First-principles data

## a-Si3N4 slab terminated by NH2 (4.3 nm⁻²) and NH (4.3 nm⁻²), reaction N-H* + Ru(EtCp)2 → N-Ru(EtCp)* + EtCpH (Ru(EtCp)2 = bis(ethylcyclopentadienyl)ruthenium) at a full inhibitor layer of 2,2,6,6-tetramethyl-3,5-heptanedione (enol) (bound by Hthd + NH2* → C11H19O2* + NH3; 1.7 per nm²), 1.16 nm² periodic slab, gas held at 10 Pa
transition-state theory on HSE06-D3(BJ)//r²SCAN+rVV10 results
remark: not checked against measurements; from a constrained structure, not a true saddle; its edge-sharing tetrahedra may be unusually reactive; one patch of a glass that a learned potential made; the slab has a lower form; with estimated vibrations
Arrhenius activation energy at 250 °C, relative to the adsorbed state: 8.57 eV
log10 of the surface reaction rate constant relative to the adsorbed state, k in s⁻¹, T = 250 °C: -69.6
log10 of the reaction probability per surface collision at 250 °C: -81.2

## bare Ru(0001), reaction BuCCH → C6H9* + H* (by C-H scission; BuCCH = 1-hexyne), 1.01 nm² cell, gas at 10 Pa
transition-state theory on optB88-vdW//r²SCAN+rVV10 results
remark: r2SCAN+rVV10 missed its lab check on sticking probabilities
Arrhenius activation energy at 250 °C, relative to the adsorbed state: 0.59 eV
log10 of the surface reaction rate constant relative to the adsorbed state, k in s⁻¹, T = 250 °C: 7.6
decadic logarithm of the reverse reaction rate constant, k in s⁻¹, at 250 °C: 6.5
log10 of the reaction probability per surface collision at 250 °C: 0.0

## methylated a-SiO2 representing SiOCH, with surface densities of 2.8 nm⁻² for Si-CH3 and 1.4 nm⁻² for OH, reaction [C3H8Si]H* + RuO4 → [C3H8Si]ORuO2(OH)* at a full inhibitor layer of (dimethylamino)trimethylsilane (bound by SiMe3(NMe2) + H* → SiC3H9* + C2H7N; 0.7 per nm²), 1.45 nm² periodic slab, gas held at 10 Pa
transition-state theory on ωB97M-V//r²SCAN+rVV10 results
remark: not checked against measurements; an unconfirmed saddle; its electronic state is in doubt; one patch of a glass that a learned potential made; the slab may have a lower form; with estimated vibrations
Arrhenius activation energy at 250 °C, relative to the adsorbed state: 1.23 eV
log10 of the surface reaction rate constant relative to the adsorbed state, k in s⁻¹, T = 250 °C: -0.2
decadic logarithm of the reverse reaction rate constant, k in s⁻¹, at 250 °C: -12.6
log₁₀ of the forward reaction rate per surface site (s⁻¹) at 250 °C, back reaction ignored: -6.8

## amorphous HfO2 with 6.7 OH per nm², reaction O-H* + Ru(tmm)(CO)3 → O-Ru(CO)3(tmm·H)* (Ru(tmm)(CO)3 = tricarbonyl(trimethylenemethane)ruthenium) at a full inhibitor layer of trimethoxy(propyl)silane (bound by Si(nPr)(OMe)3 + H* → SiC5H13O2* + CH4O; 2.5 per nm²), less one molecule per cell,, 1.19 nm² cell, gas at 10 Pa
transition-state theory on optB88-vdW//r²SCAN+rVV10 results
remark: not checked against measurements; one patch of a glass that a learned potential made; with estimated vibrations
Arrhenius activation energy at 250 °C, relative to the adsorbed state: 1.30 eV
log10 of the surface reaction rate constant relative to the adsorbed state, k in s⁻¹, T = 250 °C: -0.6
log10 of the reaction probability per surface collision at 250 °C: -10.6